PBE gives Al8BGe5 (R-3m) (remark: doubtful: it includes the strain energy of another functional's geometry) a formation energy of 0.2 eV per atom.
Experimentally, Ba0.5Sr0.5TiO3 (alloy, Pm-3m) has an optical gap of 3.2 eV (film, spin-coated at 8000 rpm on Si, annealed at 850 C, Tauc plot from reflectance). HSE06 predicts that BaSrTi2O6 (P4mm) has a calculated band gap of 3.3 eV.
PBEsol gives Ta2MnFe (P4/mmm) a formation energy of -0.2 eV per atom.
HSE06 predicts that half-Heusler YAuSn (F-43m) has a calculated band gap of 0.2 eV.
HSE06@PBE predicts that GaAl5As6 (Pmm2) (under biaxial strain of -3% in the (001) plane) has a calculated band gap of 1.9 eV.
LDA predicts that Bi2Te3 (R-3m) (under biaxial strain of -1.5% in the (0001) plane) has an energy relative to the unstrained cell of 3.311 meV/atom and a mean in-plane stress, positive in tension of -1.093 GPa.
PBE predicts that Co2AlBi (P21) (-0.5% uniaxial strain along [010]) has a lattice constant a of 4.913 Å, a lattice constant b of 4.939 Å, a lattice constant c of 4.995 Å, a density of 9.697 g/cm³, a mean distance to the nearest neighbour of 2.481 Å and a shortest distance from Al to its first shell of neighbours of 2.406 Å.
PBE predicts that AgCu4As3S4 (Pm) (2 GPa) has a calculated band gap of 0.0 eV.
PBE gives MgSnV2O8 (Amm2) a volume of 12 Å³ per atom.
optB88-vdW predicts that Nb5N6 (P63/mcm) (remark: doubtful: it includes the strain energy of another functional's geometry) has a formation energy of -1.3 eV per atom.
optB88-vdW gives V5B2Si T2 phase (uniaxial strain ∥ [100]: -1.2%) a density of states within about 0.4 eV of the Fermi level of 0.492 states/eV per atom.
PBE+D3(BJ) gives ScNbPSe2 (R3m) a density of 5.486 g/cm³, a mean distance to the nearest neighbour of 2.572 Å, a lattice constant a of 3.568 Å, a lattice constant c of 26.92 Å and a mean distance from the Se site to its 3 nearest neighbours of 2.615 Å.
PBE predicts that Na4SbNbAs4 (I222) (remark: doubtful) has a lowest optical phonon at the zone centre (negative if imaginary) of 10.10 cm⁻¹.
LDA predicts that TiN (P63/mmc) (on the lattice of ZrN) has a density of states within about 0.2 eV of the Fermi level of 0.464 states/eV per atom.
In the lab, MgSe (F-43m) shows a band gap of 4.05 eV (zinc blende, 300 K). PBE predicts that zinc-blende MgSe has a calculated band gap of 2.5 eV.
PBE gives IrPtGeSi (Pm) (+1% biaxial strain in (010), no Poisson relaxation) a mean distance to the nearest neighbour of 2.462 Å, a shortest distance from Ge to its first shell of neighbours of 2.482 Å and a longest distance from Ge to its first shell of neighbours of 2.982 Å.